Simulation summary

r2SCAN+rVV10 gives scandium antimonide (100) [Fm-3m]/indium nitride (11-20) [P63mc] (remark: this method failed a lab check: work of separation) an interfacial work of separation of 2.42 J/m2.
r2SCAN+rVV10 with HSE06 band edges predicts that a rhenium(0001) [P63/mmc] contact to yttrium scandate (110) [Pnma] (remark: this method failed a lab check: a barrier's change between two metals on one substrate) has a φBn of 2.84 eV and a φBp of 3.46 eV.
r2SCAN with HSE06 band edges gives the aluminum nitride (10-10)–pentavanadium trisilicide interface (remark: this method failed its lab check) a φBn of 2.74 eV and a φBp of 2.86 eV.
r2SCAN+rVV10 with dielectric-dependent hybrid r2SCAN band edges gives I-42d AgInS2(110) on Fd-3m Ge(110) (remark: not checked against measurements) a valence band step from Ge to AgInS2 of -1.50 eV and a conduction band step from Ge to AgInS2 of -0.36 eV.
r2SCAN+rVV10 predicts that CuAu3(111) [Pm-3m]/SiC2N4(111) [Pn-3m] (remark: this method failed a lab check: work of separation) has an interfacial work of separation of 0.59 J/m2.
r2SCAN+rVV10 gives I-42d CdSnP2(100) on P-4m2 InGaAs2(001) [zincblende (100)], fit 3 (remark: not checked against measurements) a valence band step from InGaAs2 to CdSnP2 of -0.33 eV and a conduction band step from InGaAs2 to CdSnP2 of 0.27 eV.
HSE06 + spin-orbit coupling gives the Al0.5625Ga0.4375As0.75P0.25/In0.1875Al0.125Ga0.6875P interface, pseudomorphic on GaAs(110) a conduction band step from Al0.5625Ga0.4375As0.75P0.25 to In0.1875Al0.125Ga0.6875P of 0.034 eV, a valence band step from In0.1875Al0.125Ga0.6875P to Al0.5625Ga0.4375As0.75P0.25 of 0.055 eV, a calculated energy gap of Al0.5625Ga0.4375As0.75P0.25 of 1.964 eV and a calculated energy gap of In0.1875Al0.125Ga0.6875P of 2.052 eV.
r2SCAN gives the interface between crystalline Ni3Ag and a-Al2O3 (remark: a learned potential made the glass; this method failed its lab check) an effective work function of 4.634 eV.
r2SCAN+rVV10 gives Ti2AlN(0001) [P63/mmc]/barium titanate (11-20) [R3m] a minimum distance across the interface d_min of 1.97 angstrom and an interfacial dipole of 1.32 eV.
r2SCAN+rVV10 with HSE06 band edges predicts that a thulium(10-10) [P63/mmc] contact to silica(10-10) [P3221] (remark: this method failed a lab check: a barrier's change between two metals on one substrate; 4f levels left out) has a φBn of 1.76 eV and a φBp of 6.11 eV.
r2SCAN+rVV10 gives lithium nitride (10-10) [P6/mmm]/strontium bromide (100) [P4/n] an interfacial work of separation of 0.45 J/m2, a minimum distance across the interface d_min of 2.42 angstrom and an interfacial dipole of -0.12 eV.
r2SCAN+rVV10 with HSE06 band edges gives a Ti6Ge5(010) [Ibam] contact to gadolinium oxide (110) [Ia-3] (remark: this method failed a lab check: a barrier's change between two metals on one substrate; 4f levels left out) a φBn of 1.39 eV and a φBp of 4.01 eV.
r2SCAN with HSE06 band edges predicts that the gallium phosphide (110)–Ti2Pd3 interface (remark: this method failed its lab check) has a φBn of 1.16 eV and a φBp of 1.07 eV.
r2SCAN+rVV10 predicts that beryllium oxide (10-10) [P63mc]/iridium(100) [Fm-3m] (remark: this method missed its lab check) has a normal component of the film's electronic dielectric tensor of 2.95.
r2SCAN+rVV10 gives iridium(111)/C49-structured titanium disilicide (111) (remark: this method failed its lab check) an interfacial work of separation of 4.34 J/m2, an adhesion work (no more than twice the surface energy of the metal) of 4.34 J/m2 and an equilibrium contact angle of 60 deg.
r2SCAN+rVV10 with HSE06 band edges predicts that Pt3Sn(111)/magnesium fluoride (110) has a φBn of 3.32 eV.